Computed values

r²SCAN+rVV10 predicts that wurtzite Ga0.75Sc0.25N with Al on 25% of the cation sites (stress-free, one quasi-random Ga24Sc12Al12N48 cell) has a mean basal-plane Born effective charge of N (⊥ c) of -2.74 e and a mean Z*$_{zz}$ of N (z ∥ c) of -2.90 e.

r²SCAN+rVV10 gives Lu-substituted wurtzite Al$_{0.83}$Sc$_{0.17}$N (12.5% cation-site substitution) (stress-free, one quasi-random Al34Sc8Lu6N48 cell) a mean basal-plane Born effective charge of N (⊥ c) of -2.71 e and a mean Z*$_{zz}$ of N (z ∥ c) of -2.89 e.

r²SCAN+rVV10 gives wurtzite GaN with Li on 12.5% of the cation sites and P on 12.5% of the cation sites (stress-free, one quasi-random Ga36Li6P6N48 cell) a mean basal-plane Born effective charge of N (⊥ c) of -2.54 e and a mean Z*$_{zz}$ of N (z ∥ c) of -2.63 e.

r²SCAN+rVV10 gives Sr and Ge co-doped wurtzite GaN (25% and 25% of cation sites, respectively) (stress-free, one quasi-random Ga24Sr12Ge12N48 cell) (remark: the gap is narrow, which makes responses unsure) a mean basal-plane Born effective charge of N (⊥ c) of -2.75 e and a mean Z*$_{zz}$ of N (z ∥ c) of -2.79 e.

r²SCAN+rVV10 gives Be and Zr co-doped wurtzite AlN (4.17% and 4.17% of cation sites, respectively) (stress-free, one quasi-random Al44Be2Zr2N48 cell) a mean basal-plane Born effective charge of N (⊥ c) of -2.57 e and a mean Z*$_{zz}$ of N (z ∥ c) of -2.74 e.

r²SCAN+rVV10 predicts that wurtzite AlN with Ca on 12.5% of the cation sites and Sn on 12.5% of the cation sites (stress-free, one quasi-random Al36Ca6Sn6N48 cell) has a mean basal-plane Born effective charge of N (⊥ c) of -2.60 e and a mean Z*$_{zz}$ of N (z ∥ c) of -2.71 e.

r²SCAN+rVV10 gives Zn and Hf co-doped wurtzite AlN (8.33% and 8.33% of cation sites, respectively) ((0001) film at +3% biaxial strain, one quasi-random Al40Zn4Hf4N48 cell) a mean basal-plane Born effective charge of N (⊥ c) of -2.60 e and a mean Z*$_{zz}$ of N (z ∥ c) of -2.86 e.

r²SCAN+rVV10 predicts that wurtzite Al0.75Sc0.25N with Zr on 6.25% of the cation sites and compensating vacancies on 2.08% of the cation sites ((0001) film at -1% biaxial strain, one quasi-random Al32Sc12Zr3N48 cell) has a mean basal-plane Born effective charge of N (⊥ c) of -2.76 e and a mean Z*$_{zz}$ of N (z ∥ c) of -2.95 e.

r²SCAN+rVV10 gives B-substituted wurtzite Al$_{0.67}$Sc$_{0.33}$N (16.7% cation-site substitution) ((0001) film at +1% biaxial strain, one quasi-random Al24Sc16B8N48 cell) a mean basal-plane Born effective charge of N (⊥ c) of -2.80 e and a mean Z*$_{zz}$ of N (z ∥ c) of -2.93 e.

r²SCAN+rVV10 gives B-substituted wurtzite Al$_{0.75}$Sc$_{0.25}$N (8.33% cation-site substitution) ((0001) film at -1% biaxial strain, one quasi-random Al32Sc12B4N48 cell) a mean basal-plane Born effective charge of N (⊥ c) of -2.69 e and a mean Z*$_{zz}$ of N (z ∥ c) of -2.86 e.

r²SCAN+rVV10 gives Ge-substituted wurtzite Al$_{0.67}$Sc$_{0.33}$N (cation-site fraction 6.25%) with compensating cation vacancies (cation-site fraction 2.08%) (stress-free, one quasi-random Al28Sc16Ge3N48 cell) a mean basal-plane Born effective charge of N (⊥ c) of -2.75 e and a mean Z*$_{zz}$ of N (z ∥ c) of -2.91 e.

r²SCAN+rVV10 predicts that Ca and Ta co-doped wurtzite AlN (33.3% and 16.7% of cation sites, respectively) (stress-free, one quasi-random Al24Ca16Ta8N48 cell) has a mean basal-plane Born effective charge of N (⊥ c) of -2.73 e and a mean Z*$_{zz}$ of N (z ∥ c) of -2.82 e.

r²SCAN+rVV10 gives Mg and W co-doped wurtzite GaN (6.25% and 2.08% of cation sites, respectively) (stress-free, one quasi-random Ga44Mg3WN48 cell) a mean basal-plane Born effective charge of N (⊥ c) of -2.62 e and a mean Z*$_{zz}$ of N (z ∥ c) of -2.77 e.

r²SCAN+rVV10 gives Ge-substituted wurtzite Al$_{0.75}$Sc$_{0.25}$N (cation-site fraction 12.5%) with compensating cation vacancies (cation-site fraction 4.17%) (stress-free, one quasi-random Al28Sc12Ge6N48 cell) a mean basal-plane Born effective charge of N (⊥ c) of -2.69 e and a mean Z*$_{zz}$ of N (z ∥ c) of -2.84 e.

r²SCAN+rVV10 predicts that Mg and Hf co-doped wurtzite AlN (4.17% and 4.17% of cation sites, respectively) (stress-free, one quasi-random Al44Mg2Hf2N48 cell) has a mean basal-plane Born effective charge of N (⊥ c) of -2.55 e and a mean Z*$_{zz}$ of N (z ∥ c) of -2.72 e.

r²SCAN+rVV10 predicts that wurtzite Al0.75Sc0.25N with Lu on 12.5% of the cation sites (stress-free, one quasi-random Al30Sc12Lu6N48 cell) has a mean basal-plane Born effective charge of N (⊥ c) of -2.76 e and a mean Z*$_{zz}$ of N (z ∥ c) of -2.96 e.

r²SCAN+rVV10 predicts that wurtzite GaN with Ca on 16.7% of the cation sites and Si on 16.7% of the cation sites ((0001) film at -2% biaxial strain, one quasi-random Ga32Ca8Si8N48 cell) has a mean basal-plane Born effective charge of N (⊥ c) of -2.66 e and a mean Z*$_{zz}$ of N (z ∥ c) of -2.77 e.

r²SCAN+rVV10 predicts that Zn and Si co-doped wurtzite AlN (16.7% and 16.7% of cation sites, respectively) (stress-free, one quasi-random Al32Zn8Si8N48 cell) has a mean basal-plane Born effective charge of N (⊥ c) of -2.54 e and a mean Z*$_{zz}$ of N (z ∥ c) of -2.68 e.

r²SCAN+rVV10 gives (Mg, Zr)-codoped wurtzite AlN (12.5% and 12.5% of cation sites, respectively) with alternating doped and undoped basal planes (stress-free, Al36Mg6Zr6N48 cell) a mean basal-plane Born effective charge of N (⊥ c) of -2.66 e and a mean Z*$_{zz}$ of N (z ∥ c) of -2.79 e.

r²SCAN+rVV10 gives wurtzite AlN with Mg on 8.33% of the cation sites and Zr on 8.33% of the cation sites ((0001) film at +2% biaxial strain, one quasi-random Al40Mg4Zr4N48 cell) a mean basal-plane Born effective charge of N (⊥ c) of -2.61 e and a mean Z*$_{zz}$ of N (z ∥ c) of -2.84 e.

r²SCAN+rVV10 predicts that Zn-substituted wurtzite Al$_{0.75}$Sc$_{0.25}$N, 12.5% on cation sites, with 4.17% of N sites vacant to compensate (stress-free, one quasi-random Al30Sc12Zn6N46 cell) has a mean basal-plane Born effective charge of N (⊥ c) of -2.69 e and a mean Z*$_{zz}$ of N (z ∥ c) of -2.90 e.

r²SCAN+rVV10 predicts that Mg and W co-doped wurtzite AlN (12.5% and 4.17% of cation sites, respectively) (stress-free, one quasi-random Al40Mg6W2N48 cell) has a mean basal-plane Born effective charge of N (⊥ c) of -2.52 e and a mean Z*$_{zz}$ of N (z ∥ c) of -2.72 e.

r²SCAN+rVV10 predicts that Zn and Si co-doped wurtzite GaN (25% and 25% of cation sites, respectively) (stress-free, one quasi-random Ga24Zn12Si12N48 cell) has a mean basal-plane Born effective charge of N (⊥ c) of -2.61 e and a mean Z*$_{zz}$ of N (z ∥ c) of -2.72 e.

r²SCAN+rVV10 predicts that Ca-substituted wurtzite Al$_{0.67}$Sc$_{0.33}$N, 6.25% on cation sites, with 2.08% of N sites vacant to compensate (stress-free, one quasi-random Al29Sc16Ca3N47 cell) has a mean basal-plane Born effective charge of N (⊥ c) of -2.78 e and a mean Z*$_{zz}$ of N (z ∥ c) of -2.94 e.